Calculations on the reaction Hthd → thd* + H* (by O-H scission, opening one of the surface's Si-O bonds; Hthd = 2,2,6,6-tetramethyl-3,5-heptanedione (enol)) on a-SiO₂ (4.1 OH/nm²) (1.45 nm² supercell, gas pressure 10 Pa) with transition-state theory on optB88-vdW//r2SCAN+rVV10 (remark: r2SCAN+rVV10 missed its lab check on sticking probabilities; one patch of a glass that a learned potential made; the product can fall back, so it assumes a further step that takes 1 s; the slab has a lower form; with estimated vibrations) yield a log10 of the net rate per site in s⁻¹, ignoring competing reactions (150 °C) of -9.1, a log10 of the net rate per site in s⁻¹, ignoring competing reactions (250 °C) of -8.4, a log10 of the net rate per site in s⁻¹, ignoring competing reactions (350 °C) of -9.5 and a log10 of the net rate per site in s⁻¹, ignoring competing reactions (450 °C) of -10.3.
With ωB97M-V//ωB97X-D3(BJ), we obtain for the gas-phase reaction C6H5NH2 + Si(NH2)4 → NH3 + Si(NH2)3(NHC6H5) (second reactant: a molecular model of an amino group; surface modeled: silicon nitride) (remark: not checked against measurements) an activation enthalpy at 298 K (from separated reactants, singlet path) of 112.9 kJ/mol.
With LAK + Boltzmann transport with a constant relaxation time, we obtain for In₄Rh₂Sc₅ [Pbam] (r2SCAN cell and atomic positions, with b > a > c) (remark: the same calculation in r2SCAN missed its lab check on Hall coefficients for a constant mean free path; a component's sign depends on the scattering that is assumed; so anisotropic that a polycrystal's value can lie far from the mean) an ordinary weak-field Hall coefficient at 295 K (negative if electron-like) (field along a) of -1.12 ×10⁻¹⁰ m³/C, an ordinary weak-field Hall coefficient at 295 K (negative if electron-like) (field along b) of -0.783 ×10⁻¹⁰ m³/C, an ordinary weak-field Hall coefficient at 295 K (negative if electron-like) (field along c) of -6.82 ×10⁻¹⁰ m³/C and an ordinary weak-field Hall coefficient at 295 K (negative if electron-like) (averaged over directions) of -2.91 ×10⁻¹⁰ m³/C.
With r2SCAN+rVV10, we obtain for calcium- and hafnium-codoped wurtzite GaN, with 8.33% and 8.33% of cation sites occupied, respectively (zero stress, one Ga₄₀Ca₄Hf₄N₄₈ special quasirandom structure (SQS)) (remark: not checked against measurements) a longitudinal sound speed along c at open circuit of 7.07 km/s.
With rev-vdW-DF2, we obtain for SiIN(CH₃)₂ adsorbed on Si-terminated t-WSi₂(112) (remark: some starts fell apart, so it may be short-lived) a shortest bond from adsorbate N to surface Si of 1.97 Å, a shortest bond from adsorbate Si to surface Si of 2.30 Å, a shortest bond from adsorbate Si to surface W of 2.46 Å, a C-N bond length within the adsorbate of 1.49 Å, a N-Si bond length within the adsorbate of 1.88 Å and a Si-I bond length within the adsorbate of 2.51 Å.
With r2SCAN-D4//ωB97X-D3(BJ), we obtain for ion-pair production in the gas phase (e + Ni(PF₃)₄ → Ni(PF₃)₃⁺ + PF₃⁻ + e) (remark: not checked against measurements; the double hybrid and the other functionals disagree) a thermochemical threshold energy at 0 K of 10.20 eV.
With ωB97X-D3(BJ), we obtain for the TS of the ligand exchange CrO₂Cl₂(g) + AlH₃(g) → CrH(O)₂Cl(g) + AlH₂Cl(g) (along the singlet reaction coordinate) a Al-Cl distance (forming bond) of 2.54 Å and a Al-Cl Mayer bond order (forming bond) of 0.29.
Calculations on the band of the up-and-down vibration of H bonded to three Ru (2 modes per cell) at the reacting site after the step H2 → H* + H* (H2 dissociates at a bond to H) on Ru(0001) with no preadsorbed species (slab model with a cell area of 1.0 nm²) with rev-vdW-DF2 (remark: such values missed their lab check in r2SCAN+rVV10; the product may have lower forms) yield a harmonic wavenumber (intensity-weighted mean) of 1101 cm-1.
Calculations on the Mo/o-Hf₀.₅Zr₀.₅O₂/Mo stack in short circuit ((001)-oriented Pca2_1 film, (110)-oriented metal) (8 cation planes thick, ordered alloy, bcc Mo strained to fit the film, abrupt single-domain model, polarization counted from cubic fluorite, with 1/2 O added and 1/2 H added for each outermost cation at its top interface, polarized away from the top interface) with LDA on r2SCAN+rVV10 geometries (remark: not checked against measurements) yield a shift of the top interface's electron barrier from the stoichiometric interface's of 0.17 eV.
With r2SCAN + Boltzmann transport with a constant mean free path, we obtain for LuNiC2 [Amm2] (r2SCAN structure, axes a < b < c) (remark: not checked against measurements; the lattice has imaginary phonons at 295 K in one or more functionals) a transverse orbital magnetoresistance Δρ/ρ (averaged over three axes, with field times mean free path at 100 T nm) of 0.43 %, a transverse orbital magnetoresistance Δρ/ρ (averaged over three axes, with field times mean free path at 1000 T nm) of 19 %, a longitudinal orbital magnetoresistance Δρ/ρ (averaged over three axes, with field times mean free path at 100 T nm) of 0.19 % and a longitudinal orbital magnetoresistance Δρ/ρ (averaged over three axes, with field times mean free path at 1000 T nm) of 11 %.
Calculations on zinc-blende-type AlN alloyed with Zn and Si at cation fractions of 16.7% and 16.7%, respectively (zero stress, one Al₃₂Zn₈Si₈N₄₈ special quasirandom structure (SQS)) with HSE06 on r2SCAN+rVV10 geometries (remark: not checked against measurements) yield an energy relative to the wurtzite phase of 5.1 meV per formula unit.
With r2SCAN+rVV10, we obtain for the reaction [C2H3O2]* + Hf(MeCp)2Me(OMe) → Me* + [C2H3O2]Hf(MeCp)2(OMe)* (Hf(MeCp)2Me(OMe) = methoxo(methyl)bis(methylcyclopentadienyl)hafnium) at a full inhibitor layer of acetic acid (bound by AcOH → C2H3O2* + ½ H2; 6.7 per nm²), less one molecule per cell, on Cu (111), bare (1.48 nm² periodic slab model) (remark: an unconfirmed saddle) a Bader charge of the reacting Cu atom at the transition state of 0.16 e, a Bader charge of the reacting O atom at the transition state of -1.30 e, a Bader charge of the reacting Hf atom at the transition state of 2.37 e and a Bader charge of the reacting C atom at the transition state of -0.50 e.
Calculations on the CpIr(CO)2/purge/CH₃CH₂I/purge/H₂/purge recipe for thermal ALD of Ir on Ir(111) (doses: 10 Pa for 2 s then 100 Pa for 10 s then 100 Pa for 10 s, with 5 s purges) with a mean-field microkinetic model on RPBE//rev-vdW-DF2 (worse than guessing on published processes) (remark: this model missed its lab check; the precursor already loosens a ligand as it lands; the model has no sink for the precursor's carbon, so any that stays limits growth; no growth of Ir, with solid C favoured; that may be false, as this functional puts deposition too far uphill) yield a net Ir growth per cycle (100 °C) of 0.00 atoms/nm², a net Ir growth per cycle (200 °C) of 0.00 atoms/nm² and a net Ir growth per cycle (300 °C) of 0.0055 atoms/nm².
With rev-vdW-DF2 on r2SCAN+rVV10 geometries, we obtain for one Mo atom on free-standing monolayer 1T-PtS2 with two S vacancies, one in each face and as close as they can be (remark: the same calculation in r2SCAN+rVV10 missed its lab check; includes a lasting relaxation of the sheet; the empty opening is metastable) an energy relative to the free atom (at the transition state for passing through) of -3.91 eV and an energy relative to an adatom on the pristine sheet (at the transition state for passing through) of -1.13 eV.
With rev-vdW-DF2, we obtain for the transfer of N(CH₃)₂ from adsorbed Al(N(CH₃)₂)(Me-amd) onto the Al/Rh-terminated RhAl(110) surface to leave adsorbed Al(Me-amd) (Me-amd: N,N'-dimethylacetamidinate) (remark: this method missed its lab check) an activation barrier from the adsorbed reactant of 0.84 eV.
With RPBE//r2SCAN+rVV10, we obtain for the reaction O-H* + Hf(NEtMe)4 → O-Hf(NEtMe)3* + HNEtMe (first ligand exchange) on hydroxylated monoclinic ZrO2(001), with 7.5 bridging OH per nm² (1.07 nm² cell) (remark: not checked against measurements) an adsorption energy before reaction (negative if bound) of 1.81 eV, a reaction energy (from the separated reactants to the separated products) of 0.64 eV, a reaction energy (from the separated reactants to the separated products, at the best site found) of -0.04 eV, a reaction energy (from the separated reactants to the adsorbed products, before desorption) of 1.44 eV and a desorption energy of the gaseous product of -0.80 eV.